Compound & Space group & System & Method & E$_{surf}$ [J m-2] \\
\hline
F7 K1 Sc2 & Cmmm & (100) face & r2SCAN & 0.38 \\